Calculated properties

gaseous PtF5 (name: platinum pentafluoride) was studied in binary-encounter-Bethe (BEB) theory on G0W0 levels//ωB97X-D3(BJ) (remark: not checked against measurements), where its total electron-impact ionization cross section at 200 eV equals 10.0 Å², its total electron-impact ionization cross section at 500 eV equals 6.69 Å² and its total electron-impact ionization cross section at 1000 eV equals 4.27 Å².